First-principles data

Q: What does r2SCAN give for La2RhPd3Ga4 in P-4m2?
A: The ⟨q_Bader⟩(La) is 1.60 e, the ⟨q_Bader⟩(Rh) is -0.82 e, the ⟨q_Bader⟩(Pd) is -1.00 e and the ⟨q_Bader⟩(Ga) is 0.15 e.